DFT results

## ordered W₀.₅Mo₀.₅S₁.₅Te₀.₅ (space group P3m1, no. 156)
PBE+D3(BJ) results
lattice constant a: 3.230 Å
lattice constant c: 12.52 Å
density: 7.392 g/cm³
mean distance to the nearest neighbour: 2.461 Å
shortest distance from W to its first shell of neighbours: 2.423 Å
longest distance from W to its first shell of neighbours: 2.425 Å